At the r2SCAN ΔSCF on r2SCAN+rVV10 geometries level, a surface Mg atom (bonded to 4 O, and to 2 F of the adsorbate; level with the adsorbate-free surface's top heavy atom; one of 2 alike) beside reacted hexafluorobutadiene (split into C4F5 (on Mg and O) and F (on Mg)) on clean (100) surface of MgO (coverage 0.71 per nm²) (remark: its lab check passed, but had no case like this; its calibration, in a metal, may not carry over; other products may be lower) shows a binding energy E$_b$ of the magnesium 2p3/2 level with respect to the vacuum level of the surface without adsorbates (calibrated to one measured line) of 54.20 eV.